Calculated properties

Pd4Pt4Ag (space group I4/mmm) was studied in HSE06, where its formation energy equals -0.04 eV/atom. Within HSE06, CaPdRuGe2 (space group I-4m2) is found to have a bulk modulus of 111 GPa. Within HSE06, Ba2ScO3F (space group P4/nmm, no. 129) is found to have a calculated smallest valence-to-conduction band gap at the same k-point of 5.248 eV. Within r2SCAN-L, TaNi2 (space group Immm, no. 71) is found to have a D(E) averaged from about 0.2 eV below to about 0.2 eV above E_F of 0.430 states/eV per atom and an avg. Fermi velocity v_F of 4.183 10⁵ m/s. Ba2Ag (space group I4/mcm, no. 140) was studied in HSE06 (remark: without LO-TO splitting), where its ω_max(Γ) equals 84 cm^-1. Within PBEsol, Li6S2Se (space group I4/mmm) is found to have a calculated smallest valence-to-conduction band gap at the same k-point of 3.296 eV. Within PBEsol, Li3VO4 (space group P-43m) is found to have a minimum optical phonon frequency ω_min at the Γ point (imaginary modes negative) of 242.9 cm^-1, an average lattice thermal conductivity at 300 K of 18.05 W/m·K and an orientation-averaged phonon thermal conductivity at 300 K for isotopically pure material of 18.30 W/m·K. Nb2W3Mo4 (space group P-3m1) was studied in r2SCAN, where its minimum optical phonon frequency ω_min at the Γ point (imaginary modes negative) equals 118.8 cm^-1. Na4AlInI6 (space group C2/m) was studied in r2SCAN, where its volume per atom equals 36.1 Å³ per atom. Within r2SCAN+D3(BJ)-ATM, Ba2V3O9 (space group P21, no. 4) (+0.75% uniaxial deformation along [001]) is found to have a largest atomic spin magnetic moment of 0.768 Bohr magnetons, a strain energy of 0.221 meV/atom and a tension-positive uniaxial stress of 0.650 GPa. Rb2K2SrCa3Sb4 (space group Fmm2, no. 42) was studied in SG4 (remark: doubtful: it includes the strain energy of another functional's geometry), where its mixing enthalpy with respect to P4mm RbKCa2Sb2 and P4mm RbKSr2Sb2 equals 3.877 meV/atom. Within DD-RSH-CAM, K2PbGeBr6 (space group R3, no. 146) is found to have a calculated E_g of 3.75 eV. Within TM, MgAl2SnAs4 (space group I-42m, no. 121) is found to have a formation energy of -0.34 eV/atom. Within HISS, AgIn2Ga (space group Cm, no. 8) (lattice parameters set to AgIn2Sn values) is found to have a calculated E_g of 0.00 eV. Within r2SCAN, MgHg4Te5 (space group R3m, no. 160) (remark: doubtful: two programs disagree under PBEsol) is found to have a c-axis lattice parameter of 56.55 Å. BaB2HfO6 (space group R-3, no. 148) was studied in LAK, where its harmonic average of the effective mass of holes over crystal directions equals 4.148 m_0.